Simulation summary

With r²SCAN+rVV10, we obtain for a single Ru adatom at an A step (with a square microfacet), with W in every third site of its edge, of Ru(0001) (remark: the slab's magnetism may be an artefact; the added element's arrangement is assumed) a step-foot site energy referenced to the terrace of -1.301 eV.
Calculations on a lone Zn adatom at a step of Ag(100) whose edge runs along a close-packed row with RPBE yield a step-foot site energy referenced to the terrace of -0.162 eV.